We ran DFT-PBEsol on ZrPd6In intermetallic [P4/mmm] and found that its DOS within ~0.2 eV of E_F is 0.377 states/eV per atom, its Voigt–Reuss–Hill shear modulus is 72.97 GPa, its E_Hill is 193.1 GPa, its stiffness matrix element C11 is 247.1 GPa, its stiffness matrix element C12 is 151.7 GPa and its stiffness matrix element C13 is 148.9 GPa.
When Cu2Ge2STe3 [R3m] is calculated with DFT-PBEsol (remark: doubtful), the DOS within ~0.2 eV of E_F is 0.495 states/eV per atom.
When Fe2RuIn3 intermetallic [P4/mmm] is calculated with WC, the DOS within ~0.2 eV of E_F is 1.084 states/eV per atom, the spin polarization around the Fermi energy is -64.98 % and the maximum site-projected spin moment is 2.033 Bohr magnetons.
When φ-AgIn2 [I4/mcm] (-4.5% biaxial strain in the (110) plane, other dimensions held) is calculated with HISS, the DOS within ~0.2 eV of E_F is 0.252 states/eV per atom, the energy relative to the unstrained structure is 42.39 meV per atom and the half-trace of the in-plane stress tensor (compression negative) is -8.025 GPa.